DFT results

We ran r²SCAN on Na3PaNp2S6 [C2/m] and found that its magnetization M is 0.83 μB/atom.